Calculated properties

| Formula | Space group | System | Functional | Result |
|---|---|---|---|---|
| NaRuBiSbO<sub>6</sub> | R3 | under biaxial strain of -1.2% in the (0001) plane | optPBE-vdW | density of states within about 0.2 eV of the Fermi level 0.480 states/eV per atom; spin polarisation near the Fermi level -98.43 %; largest spin moment on one atom 0.781 μB |
| C<sub>6</sub>H<sub>10</sub>N<sub>2</sub>O<sub>4</sub> | Ibam | at a pressure of 1.5 GPa | r²SCAN+D3(BJ) | longest distance from H to its first shell of neighbours 1.081 Å; change in volume -4.553 % |